We ran HSE06 hybrid DFT on HfPbSi4N8 (#6) (at the lattice parameters of HfGeSi4N8) and found that its calculated direct gap Eg,dir is 2.550 eV.